Calculated properties

| Compound | Symmetry | Method | Heat of formation [eV/atom] | measured |
|---|---|---|---|---|
| Sc6O | P-31m, No. 162 | r2SCAN meta-GGA | -0.9 | - |
| Co3U2Ge | P63/mmc, No. 194 | r2SCAN meta-GGA | -0.3 | - |
| La2CoSn2 | C2/m | r2SCAN meta-GGA | -0.6 | - |
| Sc2YS3 | P-3m1, No. 164 | r2SCAN meta-GGA | -2.1 | - |
| Li6PS5At | Cc | r2SCAN meta-GGA | -1.2 | - |
| Sr2MgAg | Amm2 | r2SCAN meta-GGA | -0.1 | - |
| K2Zr7Cl18 | P-1 | r2SCAN+rVV10 | -2.1 | - |
| K3OsO4(OH)2 | P21/m | r2SCAN meta-GGA | -1.5 | - |
| NbO2F (niobium dioxyfluoride) | P-1, No. 2 | r2SCAN meta-GGA | -3.0 | - |
| TlK2BSe3 | P21/m, No. 11 | r2SCAN+rVV10 | -0.8 | - |
| ThCe2Na3Se6 | C2/m, No. 12 | r2SCAN+rVV10 | -1.9 | - |
| TlRbSiSeS2 | C2/m, No. 12 | r2SCAN+rVV10 | -1.0 | - |
| Cs3Ta2Ni3S8 | C2 | r2SCAN+rVV10 | -1.1 | - |
| Np2RbCl8 | P-1, No. 2 | r2SCAN+U | -2.3 | - |
| AlHfAu2 | P63/mmc, No. 194 | r2SCAN meta-GGA | -0.5 | - |
| LiAgGa2Te4 | I-4 | r2SCAN+rVV10 | -0.5 | - |
| Nb3ICl7 | P3m1, No. 156 | r2SCAN+rVV10 | -1.5 | - |
| AlGa2Ta5 | I4/mcm, No. 140 | r2SCAN meta-GGA | -0.3 | - |
| DyLa2Cs3Se6 | C2/m, No. 12 | r2SCAN+rVV10 | -2.1 | - |
| EuFrI3 | Cmcm, No. 63 | r2SCAN+rVV10 | -1.8 | - |
| Nb3IrS6 | P6322, No. 182 | r2SCAN meta-GGA | -1.1 | - |
| Pt4Cu3Si | I4/mmm | r2SCAN meta-GGA | -0.4 | - |
| Ga3Ru4Fe | P4/mmm, No. 123 | r2SCAN meta-GGA | -0.3 | - |
| Mo2RhIr5 | Amm2 | r2SCAN meta-GGA | -0.3 | - |
| Rh4SiP | R-3m, No. 166 | r2SCAN meta-GGA | -0.8 | - |
| Cm(NO3)(SO4)·3H2O | P21/m, No. 11 | r2SCAN+rVV10 | -1.4 | - |
| GeSe | Pmmn | r2SCAN meta-GGA | -0.2 | GeSe (Pnma): formation enthalpy = -50.3 kJ/mol (298.15 K, fluorine combustion calorimetry) |
| V2NpPoO8 | Cm, No. 8 | r2SCAN+U | -2.4 | - |
| Zn2Rh4NiHf | P4/mmm, No. 123 | r2SCAN meta-GGA | -0.6 | - |
| C16H8BrClF3NO | P-1 | r2SCAN+rVV10 | -0.3 | - |
| K6Br5Cl | C2/m, No. 12 | r2SCAN+rVV10 | -2.0 | - |
| C8H10N4NiO6S2 | P-1, No. 2 | r2SCAN+rVV10 | -0.5 | - |